Relaxed structures from a DFT study of an ordered alloy with O on 1 of 8 N sites in AlN (P63mc); wurtzite structure, neutral Al8N7O cell of symmetry P1, in tension along [0001]

They can include metastable forms, forms that only their symmetry keeps from distorting, and reference structures, such as a clean host or a free molecule. Many lattices were held, and may come from another functional.

The crystal with its guest (8 Al, 7 N and 1 O atoms, net moment 1 μB), relaxed in r2SCAN with its tensile strain held at 1% and its other strains free:
16
Lattice="0 0 5.1011 6.1942 0.0001 -0.0977 3.0776 5.3526 -0.0008" pbc="T T T"
Al 3.072 1.785 -0.031
Al 4.617 4.472 -0.031
Al 7.725 4.458 0.002
O 6.314 1.71 1.617
N 3.074 1.79 1.873
N 4.614 4.468 1.872
N 7.714 4.465 1.924
Al 1.591 0.863 2.487
Al 4.638 0.954 2.55
Al 6.123 3.536 2.549
Al 3.097 3.558 2.573
N 1.526 0.9 4.383
N 4.594 0.861 4.483
N 3.067 3.575 4.491
N 6.181 3.622 4.482
Al 6.163 1.796 4.842

The crystal with its guest (8 Al, 7 N and 1 O atoms, net moment 1 μB), relaxed in r2SCAN with its tensile strain held at 2.5% and its other strains free:
16
Lattice="0 0 5.1768 6.1772 0.0007 -0.0985 3.0697 5.339 -0.0005" pbc="T T T"
Al 3.064 1.78 -0.024
Al 7.704 4.448 0.01
Al 4.605 4.461 -0.025
O 6.294 1.708 1.634
N 3.066 1.786 1.895
N 4.601 4.456 1.894
N 7.693 4.454 1.948
Al 1.584 0.862 2.529
Al 4.625 0.951 2.594
Al 3.09 3.549 2.618
Al 6.107 3.529 2.594
N 1.524 0.897 4.442
N 4.581 0.859 4.543
N 6.164 3.613 4.543
N 3.059 3.566 4.553
Al 6.149 1.79 4.922

The crystal with its guest (Al8N7O, net moment 1 μB), relaxed in r2SCAN with its tensile strain held at 5% and its other strains free:
{"group": "Cm", "cell": {"a": 10.669, "b": 6.136, "c": 5.303, "beta": 91.09}, "sites": [["Al", "2a", 0.162, 0, 0.5068], ["Al", "2a", 0.1646, 0.5, 0.4894], ["Al", "2a", 0.3331, 0.5, 0.9814], ["Al", "2a", 0.3346, 0, 0.0313], ["Al", "4b", 0.0843, 0.249, 0.9968], ["Al", "4b", 0.4195, 0.2419, 0.4849], ["N", "2a", 0.1677, 0, 0.1403], ["N", "2a", 0.168, 0.5, 0.1182], ["N", "2a", 0.3342, 0.5, 0.6094], ["N", "4b", 0.0845, 0.2501, 0.6291], ["N", "4b", 0.4188, 0.2575, 0.1115], ["O", "2a", 0.3202, 0, 0.6698]]}

The crystal with its guest (8 Al, 7 N and 1 O atoms, net moment 0.9 μB), relaxed in r2SCAN with its tensile strain held at 7.5% and its other strains free:
16
Lattice="0 0 5.4294 6.1344 0.0026 -0.1013 3.05 5.3053 0.0007" pbc="T T T"
Al 3.046 1.769 -0.012
Al 4.577 4.432 -0.011
Al 7.651 4.422 0.021
O 6.24 1.703 1.698
N 3.047 1.776 1.977
N 4.571 4.427 1.978
N 7.64 4.428 2.037
Al 1.563 0.863 2.662
Al 4.591 0.941 2.732
Al 6.069 3.513 2.733
Al 3.07 3.526 2.758
N 1.519 0.888 4.647
N 4.553 0.859 4.752
N 3.038 3.544 4.769
N 6.121 3.587 4.753
Al 6.117 1.774 5.184

The crystal with its guest (8 Al, 7 N and 1 O atoms, net moment 0.9 μB), relaxed in r2SCAN with its tensile strain held at 10% and its other strains free:
16
Lattice="0 0 5.5556 6.1248 -0.0007 -0.1014 3.0424 5.2927 0.0014" pbc="T T T"
Al 3.042 1.762 -0.013
Al 4.569 4.419 -0.012
Al 7.637 4.409 0.013
O 6.22 1.701 1.736
N 3.043 1.771 2.03
N 4.562 4.414 2.03
N 7.627 4.414 2.09
Al 1.551 0.866 2.725
Al 4.584 0.933 2.791
Al 3.062 3.518 2.821
Al 6.061 3.504 2.792
N 1.519 0.884 4.762
N 4.546 0.857 4.867
N 3.032 3.535 4.888
N 6.108 3.574 4.868
Al 6.11 1.765 5.306

The crystal with its guest (8 Al, 7 N and 1 O atoms, net moment 0.9 μB), relaxed in r2SCAN with its tensile strain held at 12.5% and its other strains free:
16
Lattice="0 0 5.6819 6.1123 0.0048 -0.0965 3.0409 5.2901 0.0019" pbc="T T T"
Al 3.037 1.764 -0.015
Al 4.563 4.419 -0.012
Al 7.624 4.412 0.003
O 6.196 1.711 1.785
N 3.039 1.773 2.089
N 4.557 4.413 2.092
N 7.616 4.417 2.149
Al 1.543 0.87 2.789
Al 4.58 0.931 2.844
Al 6.059 3.505 2.847
Al 3.058 3.518 2.88
N 1.522 0.882 4.886
N 4.54 0.863 4.985
N 3.03 3.534 5.009
N 6.098 3.573 4.987
Al 6.101 1.768 5.431

The crystal with its guest (8 Al, 7 N and 1 O atoms, net moment 0.8 μB), relaxed in r2SCAN with its tensile strain held at 15% and its other strains free:
16
Lattice="0 0 5.8082 6.1165 0.0018 -0.0746 3.0405 5.2866 0.0008" pbc="T T T"
Al 3.04 1.76 -0.022
Al 4.566 4.414 -0.024
Al 7.628 4.406 -0.019
O 6.175 1.723 1.882
N 3.042 1.771 2.176
N 4.559 4.406 2.173
N 7.622 4.408 2.23
Al 1.536 0.872 2.856
Al 4.589 0.919 2.878
Al 3.054 3.519 2.925
Al 6.072 3.5 2.883
N 1.526 0.88 5.037
N 4.546 0.865 5.126
N 3.033 3.529 5.141
N 6.098 3.563 5.129
Al 6.104 1.764 5.554

The crystal with its guest (8 Al, 7 N and 1 O atoms, net moment 0.8 μB), relaxed in r2SCAN with its tensile strain held at 15.62% and its other strains free:
16
Lattice="0 0 5.8395 6.1132 0.0058 -0.0687 3.0423 5.2932 0.0006" pbc="T T T"
Al 7.625 4.415 -0.026
O 6.164 1.734 1.91
N 3.042 1.774 2.195
N 4.559 4.413 2.197
N 7.622 4.417 2.249
Al 1.536 0.875 2.874
Al 4.59 0.92 2.888
Al 3.054 3.522 2.939
Al 6.076 3.505 2.888
N 1.529 0.878 5.075
N 4.546 0.87 5.166
N 3.035 3.534 5.176
N 6.096 3.568 5.164
Al 6.102 1.77 5.578
Al 3.039 1.765 5.814
Al 4.566 4.421 5.815

The crystal with its guest (8 Al, 7 N and 1 O atoms, net moment 0.8 μB), relaxed in r2SCAN with its tensile strain held at 14.03% and its other strains free:
16
Lattice="0 0 5.7592 6.1116 0.0022 -0.0844 3.0383 5.2883 0.0018" pbc="T T T"
Al 3.037 1.762 -0.019
Al 4.562 4.416 -0.017
Al 7.621 4.408 -0.009
O 6.18 1.717 1.839
N 3.04 1.771 2.139
N 4.555 4.409 2.141
N 7.615 4.412 2.197
Al 1.538 0.872 2.829
Al 4.582 0.923 2.87
Al 3.053 3.517 2.909
Al 6.063 3.501 2.87
N 1.523 0.879 4.976
N 4.542 0.864 5.071
N 3.029 3.532 5.089
N 6.094 3.566 5.07
Al 6.101 1.765 5.509

The crystal with its guest (8 Al, 7 N and 1 O atoms, net moment 0.8 μB), relaxed in r2SCAN with its tensile strain held at 13.65% and its other strains free:
16
Lattice="0 0 5.74 6.1129 0.0043 -0.0862 3.0408 5.2894 0.0007" pbc="T T T"
Al 3.036 1.763 -0.017
Al 4.563 4.418 -0.017
Al 7.628 4.409 0.003
O 6.183 1.72 1.872
N 3.037 1.77 2.114
N 4.557 4.414 2.115
N 7.618 4.414 2.188
Al 1.548 0.867 2.818
Al 4.582 0.932 2.86
Al 3.062 3.515 2.9
Al 6.058 3.502 2.862
N 1.521 0.882 4.94
N 4.542 0.862 5.055
N 3.032 3.532 5.068
N 6.1 3.571 5.054
Al 6.099 1.769 5.471

The crystal with its guest (8 Al, 7 N and 1 O atoms, net moment 0.8 μB), relaxed in r2SCAN with its tensile strain held at 13.26% and its other strains free:
16
Lattice="0 0 5.7203 6.1128 0.0038 -0.0907 3.0403 5.2893 -0.0001" pbc="T T T"
Al 3.037 1.763 -0.016
Al 4.563 4.418 -0.018
Al 7.626 4.409 0
O 6.188 1.717 1.84
N 3.038 1.771 2.106
N 4.556 4.413 2.106
N 7.617 4.414 2.174
Al 1.547 0.867 2.809
Al 4.581 0.931 2.853
Al 3.06 3.516 2.892
Al 6.058 3.502 2.855
N 1.521 0.882 4.921
N 4.541 0.862 5.031
N 3.03 3.532 5.047
N 6.098 3.57 5.028
Al 6.1 1.767 5.458

The crystal with its guest (Al8N7O), relaxed in PBEsol with its tensile strain held at 1% and its other strains free:
{"group": "P3m1", "cell": {"a": 6.22, "c": 5.11}, "sites": [["Al", "1b", "1/3", "2/3", 0.0312], ["Al", "1c", "2/3", "1/3", 0.4913], ["Al", "3d", 0.1649, 0.3298, 0.4973], ["Al", "3d", 0.3322, 0.1661, 0.995], ["N", "1c", "2/3", "1/3", 0.1153], ["N", "3d", 0.1645, 0.3289, 0.122], ["N", "3d", 0.3352, 0.1676, 0.6191], ["O", "1b", "1/3", "2/3", 0.6536]]}

The crystal with its guest (Al8N7O), relaxed in PBEsol with its tensile strain held at 2.5% and its other strains free:
{"group": "P3m1", "cell": {"a": 6.2, "c": 5.186}, "sites": [["Al", "1b", "1/3", "2/3", 0.0313], ["Al", "1c", "2/3", "1/3", 0.4896], ["Al", "3d", 0.1651, 0.3302, 0.4957], ["Al", "3d", 0.332, 0.166, 0.9935], ["N", "1c", "2/3", "1/3", 0.1161], ["N", "3d", 0.1643, 0.3285, 0.1233], ["N", "3d", 0.3352, 0.1676, 0.6201], ["O", "1b", "1/3", "2/3", 0.6564]]}

The crystal with its guest (Al8N7O), relaxed in PBEsol with its tensile strain held at 5% and its other strains free:
{"group": "P3m1", "cell": {"a": 6.173, "c": 5.313}, "sites": [["Al", "1a", 0, 0, 0.9695], ["Al", "1b", "1/3", "2/3", 0.5121], ["Al", "3d", 0.3359, 0.168, 0.5061], ["Al", "3d", 0.5007, 0.0014, 0.0081], ["N", "1b", "1/3", "2/3", 0.8827], ["N", "3d", 0.0017, 0.5008, 0.3786], ["N", "3d", 0.3384, 0.1692, 0.8749], ["O", "1a", 0, 0, 0.3414]]}

The crystal with its guest (Al8N7O), relaxed in PBEsol with its tensile strain held at 7.5% and its other strains free:
{"group": "Cm", "cell": {"a": 10.657, "b": 6.152, "c": 5.439, "beta": 90.01}, "sites": [["Al", "2a", 0.1654, 0, 0.4926], ["Al", "2a", 0.1665, 0.5, 0.487], ["Al", "2a", 0.3332, 0, 0.03], ["Al", "2a", 0.334, 0.5, 0.991], ["Al", "4b", 0.0828, 0.2489, 0.9913], ["Al", "4b", 0.4172, 0.2517, 0.4928], ["N", "2a", 0.1641, 0, 0.1262], ["N", "2a", 0.1666, 0.5, 0.1177], ["N", "2a", 0.3324, 0.5, 0.6219], ["N", "4b", 0.0837, 0.2512, 0.6223], ["N", "4b", 0.4178, 0.2538, 0.1264], ["O", "2a", 0.3332, 0, 0.6592]]}

The crystal with its guest (Al8N7O), relaxed in PBEsol with its tensile strain held at 10% and its other strains free:
{"group": "Cm", "cell": {"a": 10.632, "b": 6.137, "c": 5.566, "beta": 90.01}, "sites": [["Al", "2a", 0.1655, 0, 0.4927], ["Al", "2a", 0.1666, 0.5, 0.4872], ["Al", "2a", 0.3333, 0, 0.0307], ["Al", "2a", 0.334, 0.5, 0.9915], ["Al", "4b", 0.0829, 0.2489, 0.9917], ["Al", "4b", 0.4171, 0.2515, 0.4928], ["N", "2a", 0.1641, 0, 0.1271], ["N", "2a", 0.1666, 0.5, 0.1171], ["N", "2a", 0.3325, 0.5, 0.6218], ["N", "4b", 0.0836, 0.2511, 0.622], ["N", "4b", 0.4178, 0.2537, 0.1271], ["O", "2a", 0.3332, 0, 0.6561]]}

The crystal with its guest (Al8N7O), relaxed in PBEsol with its tensile strain held at 12.5% and its other strains free, with forces of up to 0.11 eV/Å left:
{"group": "Cm", "cell": {"a": 10.634, "b": 6.14, "c": 5.692, "beta": 90.01}, "sites": [["Al", "2a", 0.1595, 0.5, 0.5123], ["Al", "2a", 0.1675, 0, 0.4954], ["Al", "2a", 0.3334, 0, 0.9994], ["Al", "2a", 0.3341, 0.5, 0.9205], ["Al", "4b", 0.0844, 0.2492, 0.0005], ["Al", "4b", 0.4212, 0.2381, 0.5121], ["N", "2a", 0.1602, 0.5, 0.863], ["N", "2a", 0.1673, 0, 0.8695], ["N", "2a", 0.3335, 0, 0.3676], ["N", "4b", 0.0842, 0.2492, 0.3688], ["N", "4b", 0.4211, 0.2391, 0.8627], ["O", "2a", 0.3341, 0.5, 0.4929]]}

The crystal with its guest (Al8N7O), relaxed in PBEsol with its tensile strain held at 8.75% and its other strains free:
{"group": "Cm", "cell": {"a": 10.642, "b": 6.146, "c": 5.502, "beta": 90.0}, "sites": [["Al", "2a", 0.1655, 0, 0.4931], ["Al", "2a", 0.1666, 0.5, 0.487], ["Al", "2a", 0.3332, 0, 0.0309], ["Al", "2a", 0.334, 0.5, 0.9915], ["Al", "4b", 0.0829, 0.2488, 0.9912], ["Al", "4b", 0.4171, 0.2516, 0.4929], ["N", "2a", 0.164, 0, 0.1271], ["N", "2a", 0.1665, 0.5, 0.1172], ["N", "2a", 0.3325, 0.5, 0.622], ["N", "4b", 0.0836, 0.2513, 0.6217], ["N", "4b", 0.4179, 0.2538, 0.1267], ["O", "2a", 0.3332, 0, 0.6574]]}

The crystal with its guest (Al8N7O), relaxed in PBEsol with its tensile strain held at 10.63% and its other strains free:
{"group": "Cm", "cell": {"a": 10.63, "b": 6.133, "c": 5.598, "beta": 90.01}, "sites": [["Al", "2a", 0.1654, 0, 0.4928], ["Al", "2a", 0.1666, 0.5, 0.4879], ["Al", "2a", 0.3333, 0, 0.0319], ["Al", "2a", 0.334, 0.5, 0.9919], ["Al", "4b", 0.0828, 0.249, 0.9925], ["Al", "4b", 0.4173, 0.2517, 0.4931], ["N", "2a", 0.1642, 0, 0.127], ["N", "2a", 0.1667, 0.5, 0.117], ["N", "2a", 0.3325, 0.5, 0.6214], ["N", "4b", 0.0837, 0.2511, 0.6221], ["N", "4b", 0.4178, 0.2538, 0.1273], ["O", "2a", 0.3331, 0, 0.6515]]}

The crystal with its guest (Al8N7O), relaxed in PBEsol with its tensile strain held at 10.32% and its other strains free:
{"group": "Cm", "cell": {"a": 10.628, "b": 6.139, "c": 5.582, "beta": 90.01}, "sites": [["Al", "2a", 0.1655, 0, 0.4934], ["Al", "2a", 0.1666, 0.5, 0.4877], ["Al", "2a", 0.3332, 0, 0.0313], ["Al", "2a", 0.334, 0.5, 0.9922], ["Al", "4b", 0.0829, 0.2488, 0.9919], ["Al", "4b", 0.4171, 0.2517, 0.493], ["N", "2a", 0.1641, 0, 0.1275], ["N", "2a", 0.1665, 0.5, 0.1169], ["N", "2a", 0.3325, 0.5, 0.6218], ["N", "4b", 0.0836, 0.2512, 0.6215], ["N", "4b", 0.4179, 0.2536, 0.127], ["O", "2a", 0.3332, 0, 0.6535]]}

The crystal with its guest (8 Al, 7 N and 1 O atoms), relaxed in PBEsol with its tensile strain held at 10.32% and its other strains free:
16
Lattice="0 0 5.5819 6.15 -0.0019 -0.0023 3.0732 5.3284 -0.0007" pbc="T T T"
Al 3.071 1.78 0.008
Al 4.604 4.437 0.01
Al 7.687 4.436 0.006
N 3.07 1.786 2.049
N 7.691 4.433 2.049
N 4.597 4.433 2.051
O 6.143 1.774 2.733
Al 1.602 0.848 2.841
Al 4.536 0.845 2.844
Al 3.068 3.551 2.781
Al 6.145 3.63 2.842
N 1.599 0.849 4.821
N 4.545 0.85 4.823
N 3.07 3.552 4.848
N 6.144 3.625 4.821
Al 6.149 1.774 5.153

The crystal with its guest (Al8N7O), relaxed in PBEsol with its tensile strain held at 12.82% and its other strains free:
{"group": "P3m1", "cell": {"a": 6.138, "c": 5.708}, "sites": [["Al", "1a", 0, 0, 0.4966], ["Al", "1c", "2/3", "1/3", 0.9207], ["Al", "3d", 0.0161, 0.5081, 0.5114], ["Al", "3d", 0.166, 0.332, 0.0005], ["N", "1a", 0, 0, 0.8692], ["N", "3d", 0.0138, 0.5069, 0.8636], ["N", "3d", 0.166, 0.332, 0.3687], ["O", "1c", "2/3", "1/3", 0.4898]]}

The crystal with its guest (Al8N7O), relaxed in PBEsol with its tensile strain held at 15.32% and its other strains free:
{"group": "P3m1", "cell": {"a": 6.13, "c": 5.835}, "sites": [["Al", "1a", 0, 0, 0.9161], ["Al", "1b", "1/3", "2/3", 0.4916], ["Al", "3d", 0.0014, 0.5007, 0.9978], ["Al", "3d", 0.3503, 0.1752, 0.5128], ["N", "1b", "1/3", "2/3", 0.873], ["N", "3d", 0.0003, 0.5002, 0.3718], ["N", "3d", 0.3469, 0.1734, 0.863], ["O", "1a", 0, 0, 0.4923]]}

The crystal with its guest (8 Al, 7 N and 1 O atoms), relaxed in PBEsol with its tensile strain held at 17.82% and its other strains free, with forces of up to 0.12 eV/Å left:
16
Lattice="0 0 5.9614 6.1603 0.0028 -0.0022 3.0824 5.3344 -0.0024" pbc="T T T"
Al 3.075 1.698 0.035
Al 4.686 4.485 0.033
Al 7.627 4.487 0.031
N 3.077 3.556 0.053
Al 3.078 3.556 2.021
N 3.078 1.7 2.203
N 4.686 4.484 2.201
N 7.631 4.487 2.198
Al 1.623 0.839 3.069
Al 4.534 0.842 3.071
O 6.158 1.78 3.114
Al 6.159 3.657 3.067
N 1.615 0.843 5.113
N 4.537 0.845 5.115
N 6.157 3.648 5.112
Al 6.157 1.78 5.308

The crystal with its guest (Al8N7O), relaxed in RPBE with its tensile strain held at 1% and its other strains free:
{"group": "P3m1", "cell": {"a": 6.291, "c": 5.174}, "sites": [["Al", "1b", "1/3", "2/3", 0.0329], ["Al", "1c", "2/3", "1/3", 0.4912], ["Al", "3d", 0.1647, 0.3295, 0.4969], ["Al", "3d", 0.3323, 0.1662, 0.9949], ["N", "1c", "2/3", "1/3", 0.1151], ["N", "3d", 0.1644, 0.3287, 0.1218], ["N", "3d", 0.335, 0.1675, 0.6189], ["O", "1b", "1/3", "2/3", 0.6548]]}

The crystal with its guest (Al8N7O), relaxed in RPBE with its tensile strain held at 2.5% and its other strains free:
{"group": "P3m1", "cell": {"a": 6.272, "c": 5.25}, "sites": [["Al", "1a", 0, 0, 0.033], ["Al", "1b", "1/3", "2/3", 0.4898], ["Al", "3d", 0.3368, 0.1684, 0.4955], ["Al", "3d", 0.5006, 0.0012, 0.9936], ["N", "1b", "1/3", "2/3", 0.1158], ["N", "3d", 0.0016, 0.5008, 0.6197], ["N", "3d", 0.3383, 0.1691, 0.1229], ["O", "1a", 0, 0, 0.6572]]}

The crystal with its guest (Al8N7O), relaxed in RPBE with its tensile strain held at 5% and its other strains free:
{"group": "P3m1", "cell": {"a": 6.247, "c": 5.378}, "sites": [["Al", "1a", 0, 0, 0.0325], ["Al", "1b", "1/3", "2/3", 0.4885], ["Al", "3d", 0.3363, 0.1682, 0.4941], ["Al", "3d", 0.5006, 0.0013, 0.9924], ["N", "1b", "1/3", "2/3", 0.1166], ["N", "3d", 0.0014, 0.5007, 0.6206], ["N", "3d", 0.3384, 0.1692, 0.1245], ["O", "1a", 0, 0, 0.6589]]}

The crystal with its guest (Al8N7O), relaxed in RPBE with its tensile strain held at 7.5% and its other strains free:
{"group": "Cm", "cell": {"a": 10.787, "b": 6.228, "c": 5.506, "beta": 90.0}, "sites": [["Al", "2a", 0.1652, 0, 0.4935], ["Al", "2a", 0.1666, 0.5, 0.4879], ["Al", "2a", 0.3332, 0, 0.0323], ["Al", "2a", 0.3339, 0.5, 0.9922], ["Al", "4b", 0.0829, 0.249, 0.9921], ["Al", "4b", 0.4172, 0.252, 0.4934], ["N", "2a", 0.1641, 0, 0.1256], ["N", "2a", 0.1665, 0.5, 0.1166], ["N", "2a", 0.3326, 0.5, 0.6211], ["N", "4b", 0.0836, 0.2511, 0.621], ["N", "4b", 0.4178, 0.2537, 0.1254], ["O", "2a", 0.3332, 0, 0.6584]]}

The crystal with its guest (Al8N7O), relaxed in RPBE with its tensile strain held at 10% and its other strains free:
{"group": "Cm", "cell": {"a": 10.78, "b": 6.224, "c": 5.635, "beta": 90.02}, "sites": [["Al", "2a", 0.1662, 0, 0.9258], ["Al", "2a", 0.1665, 0.5, 0], ["Al", "2a", 0.3326, 0.5, 0.4958], ["Al", "2a", 0.3401, 0, 0.5089], ["Al", "4b", 0.0787, 0.2614, 0.5097], ["Al", "4b", 0.4157, 0.2508, 0.9997], ["N", "2a", 0.1667, 0.5, 0.3693], ["N", "2a", 0.3326, 0.5, 0.8697], ["N", "2a", 0.3395, 0, 0.8647], ["N", "4b", 0.0793, 0.26, 0.8654], ["N", "4b", 0.4155, 0.2513, 0.3688], ["O", "2a", 0.1658, 0, 0.4873]]}

The crystal with its guest (Al8N7O), relaxed in RPBE with its tensile strain held at 6.25% and its other strains free:
{"group": "P3m1", "cell": {"a": 6.237, "c": 5.442}, "sites": [["Al", "1a", 0, 0, 0.9672], ["Al", "1b", "1/3", "2/3", 0.5119], ["Al", "3d", 0.3361, 0.1681, 0.5065], ["Al", "3d", 0.5007, 0.0013, 0.0078], ["N", "1b", "1/3", "2/3", 0.8834], ["N", "3d", 0.0014, 0.5007, 0.3791], ["N", "3d", 0.3384, 0.1692, 0.8751], ["O", "1a", 0, 0, 0.3411]]}

The crystal with its guest (Al8N7O), relaxed in RPBE with its tensile strain held at 8.75% and its other strains free:
{"group": "Cm", "cell": {"a": 10.775, "b": 6.223, "c": 5.571, "beta": 90.0}, "sites": [["Al", "2a", 0.1653, 0, 0.494], ["Al", "2a", 0.1666, 0.5, 0.4885], ["Al", "2a", 0.3332, 0, 0.0334], ["Al", "2a", 0.3339, 0.5, 0.9928], ["Al", "4b", 0.083, 0.249, 0.9925], ["Al", "4b", 0.4172, 0.252, 0.4936], ["N", "2a", 0.1641, 0, 0.126], ["N", "2a", 0.1665, 0.5, 0.1161], ["N", "2a", 0.3326, 0.5, 0.6209], ["N", "4b", 0.0836, 0.2511, 0.6205], ["N", "4b", 0.4179, 0.2536, 0.1255], ["O", "2a", 0.3333, 0, 0.6553]]}

The crystal with its guest (Al8N7O), relaxed in RPBE with its tensile strain held at 9.38% and its other strains free:
{"group": "Cm", "cell": {"a": 10.772, "b": 6.219, "c": 5.603, "beta": 90.01}, "sites": [["Al", "2a", 0.1652, 0, 0.494], ["Al", "2a", 0.1666, 0.5, 0.4891], ["Al", "2a", 0.3333, 0, 0.0341], ["Al", "2a", 0.3339, 0.5, 0.9931], ["Al", "4b", 0.083, 0.2491, 0.9932], ["Al", "4b", 0.4173, 0.252, 0.4939], ["N", "2a", 0.1642, 0, 0.1259], ["N", "2a", 0.1666, 0.5, 0.116], ["N", "2a", 0.3326, 0.5, 0.6205], ["N", "4b", 0.0836, 0.251, 0.6205], ["N", "4b", 0.4178, 0.2536, 0.1257], ["O", "2a", 0.3332, 0, 0.6521]]}

The crystal with its guest (Al8N7O), relaxed in RPBE with its tensile strain held at 9.69% and its other strains free:
{"group": "Cm", "cell": {"a": 10.769, "b": 6.219, "c": 5.619, "beta": 90.01}, "sites": [["Al", "2a", 0.1651, 0, 0.4942], ["Al", "2a", 0.1666, 0.5, 0.4897], ["Al", "2a", 0.3333, 0, 0.035], ["Al", "2a", 0.3339, 0.5, 0.9937], ["Al", "4b", 0.083, 0.2491, 0.9936], ["Al", "4b", 0.4174, 0.2523, 0.494], ["N", "2a", 0.1642, 0, 0.126], ["N", "2a", 0.1666, 0.5, 0.116], ["N", "2a", 0.3327, 0.5, 0.6206], ["N", "4b", 0.0836, 0.251, 0.6206], ["N", "4b", 0.4178, 0.2535, 0.1257], ["O", "2a", 0.3332, 0, 0.6484]]}

The crystal with its guest (Al8N7O), relaxed in RPBE with its tensile strain held at 9.06% and its other strains free:
{"group": "Cm", "cell": {"a": 10.775, "b": 6.221, "c": 5.586, "beta": 90.01}, "sites": [["Al", "2a", 0.1652, 0, 0.494], ["Al", "2a", 0.1666, 0.5, 0.489], ["Al", "2a", 0.3333, 0, 0.0341], ["Al", "2a", 0.3339, 0.5, 0.9931], ["Al", "4b", 0.083, 0.2491, 0.9931], ["Al", "4b", 0.4173, 0.2521, 0.4939], ["N", "2a", 0.1642, 0, 0.1258], ["N", "2a", 0.1666, 0.5, 0.116], ["N", "2a", 0.3326, 0.5, 0.6205], ["N", "4b", 0.0836, 0.2511, 0.6205], ["N", "4b", 0.4178, 0.2536, 0.1256], ["O", "2a", 0.3332, 0, 0.6527]]}

The crystal with its guest (8 Al, 7 N and 1 O atoms), relaxed in RPBE with its tensile strain held at 9.38% and its other strains free:
16
Lattice="0 0 5.6028 6.2277 -0.0003 -0.0015 3.1136 5.3932 -0.0003" pbc="T T T"
Al 3.109 1.804 0
Al 4.661 4.491 -0.001
N 3.11 1.807 2.065
N 4.659 4.489 2.065
N 7.789 4.489 2.063
O 6.224 1.796 2.692
Al 3.11 3.595 2.786
Al 1.622 0.858 2.851
Al 4.598 0.859 2.851
Al 6.223 3.673 2.85
N 6.223 3.661 4.849
N 1.609 0.865 4.853
N 4.609 0.865 4.851
N 3.11 3.595 4.869
Al 6.223 1.797 5.216
Al 7.786 4.49 5.6

The crystal with its guest (Al8N7O), relaxed in RPBE with its tensile strain held at 11.88% and its other strains free:
{"group": "P3m1", "cell": {"a": 6.219, "c": 5.731}, "sites": [["Al", "1a", 0, 0, 0.0751], ["Al", "1b", "1/3", "2/3", 0.5058], ["Al", "3d", 0.0013, 0.5007, 0.0017], ["Al", "3d", 0.349, 0.1745, 0.4892], ["N", "1b", "1/3", "2/3", 0.1281], ["N", "3d", 0.0011, 0.5005, 0.6298], ["N", "3d", 0.3459, 0.173, 0.1351], ["O", "1a", 0, 0, 0.5152]]}

The crystal with its guest (Al8N7O), relaxed in RPBE with its tensile strain held at 14.38% and its other strains free:
{"group": "P3m1", "cell": {"a": 6.215, "c": 5.859}, "sites": [["Al", "1b", "1/3", "2/3", 0.0821], ["Al", "1c", "2/3", "1/3", 0.5126], ["Al", "3d", 0.1585, 0.317, 0.488], ["Al", "3d", 0.3344, 0.1672, 0.0045], ["N", "1c", "2/3", "1/3", 0.1231], ["N", "3d", 0.1603, 0.3207, 0.1359], ["N", "3d", 0.3333, 0.1667, 0.6266], ["O", "1b", "1/3", "2/3", 0.5085]]}

The crystal with its guest (8 Al, 7 N and 1 O atoms), relaxed in RPBE with its tensile strain held at 16.88% and its other strains free, with forces of up to 0.16 eV/Å left:
16
Lattice="0 0 5.987 6.2343 -0.0001 -0.0003 3.117 5.3996 -0.0016" pbc="T T T"
Al 3.113 1.723 0.028
N 3.113 3.599 0.038
Al 4.739 4.538 0.025
Al 7.722 4.538 0.026
Al 3.113 3.599 2.024
N 3.113 1.727 2.223
N 4.733 4.535 2.22
N 7.727 4.534 2.221
Al 1.641 0.849 3.076
Al 4.585 0.849 3.075
O 6.23 1.799 3.117
Al 6.23 3.7 3.074
N 1.63 0.857 5.152
N 4.597 0.857 5.152
N 6.231 3.685 5.15
Al 6.231 1.799 5.346
